| Formula | Space group | Case | Method | Remark | Result |
|---|---|---|---|---|---|
| VSb3Se8 | R-3m | - | r2SCAN+rVV10 | - | rms atomic displacement of vanadium per Cartesian direction at 0 K 0.044 angstrom; rms atomic displacement of antimony per Cartesian direction at 0 K 0.039 angstrom; rms atomic displacement of selenium per Cartesian direction at 0 K 0.044 angstrom |
| LiRaYS3 | Cmcm | - | r2SCAN | without LO-TO splitting | highest optical phonon frequency at Γ 444 cm^-1 |
| InP4N7 | Pmn21 | - | r2SCAN | - | band center of the strongest IR absorption 1156 cm^-1; intensity of the strongest infrared line 3613 km/mol; sum of infrared (IR) band intensities 18540 km/mol; ωLO,max 1358 cm^-1 |
| OsGe2 | C2/m | electrons as charge carriers | HSE06 + spin-orbit coupling | - | peak relaxation-time-normalized power factor at 600 K with S at least 100 μV K⁻¹ in absolute value 24 ×10¹⁰ W/(m K² s) |